{"compound": "gas-phase dissociation GeCl3(hfac)⁻ → GeCl3⁻ + hfac", "system": "hfac: hexafluoroacetylacetonato", "method": "ωB97M-V//ωB97X-D3(BJ)", "remark": "not checked against measurements", "D(0 K) [eV]": 1.89}
{"compound": "gaseous ScCp2Br⁺", "system": "doublet, cation of: bromobis(cyclopentadienyl)scandium", "method": "ωB97X-D3(BJ)", "highest Hirshfeld spin population on one cyclopentadienyl ligand": 0.66, "spin population (Hirshfeld) of the bromine atom": 0.23}
{"compound": "alpha-cristobalite SiO2 (101) surface carrying 4.9 × 10¹⁴ single silanols/cm²", "system": "band of the bend of OH bonded to Ru and Si (one mode per cell) at the reacting site after the step O-Ru(C5H5)(CO)2* + H2O → O-Ru(OH)(CO)2* + CpH (earlier: RuCpEt(CO)2 binds at O-H and loses Et as C2H6), 1.6 nm² per periodic cell", "method": "r²SCAN+rVV10", "remark": "not checked against measurements; the product may have lower forms", "absolute IR intensity A per cell (E-field perpendicular to the surface) [km/mol]": 49}
{"compound": "Cl on O's site in amorphous Ga2O3", "system": "at an O site originally bonded to Ga at 1.79 Å, Ga at 1.86 Å, Ga at 1.98 Å", "method": "HSE06 (relaxed in HSE06)", "remark": "a learned potential made the glass; not checked against measurements; one site in one model; one of its charges may have a lower form; the ion has left its site, so it's more like an interstitial near a neutral vacancy; includes a lasting rearrangement of the glass", "transition level ε(+/-) measured down from the CBM [eV]": 0.35}